Compound & Symmetry & Method & E_form [eV per atom] \\
\hline
ScZrV2Bi2 & I4mm & SCAN+rVV10 & -0.3 \\
HfSnS2Se2 & P-3m1 & LDA & -0.9 \\